Task: estimate the PBEsol (partly with r2SCAN force constants) + T-matrix and Boltzmann transport result for the B_i defect in 3C-SiC [F-43m] (defects of charge +3 at 1 × 10²⁰ cm⁻³, no scattering by free electrons or holes) (remark: the same calculation in r2SCAN missed its lab check on dopants that give free carriers; the defect's scattering is probably a little low; may not be converged in the phonon mesh).
Answer: lattice thermal conductivity reduction at 300 K 32 % and additional thermal resistivity at 300 K 0.99 m K/kW

Q: What does r2SCAN + T-matrix and Boltzmann transport give for the Zn_C defect in cubic diamond (C) (defects of charge -2 at 1 × 10²⁰ cm⁻³, no scattering by free electrons or holes) (remark: this method missed its lab check on dopants that give free carriers)?
A: The lattice thermal conductivity reduction at 300 K is 76 % and the additional thermal resistivity at 300 K is 1.4 m K/kW.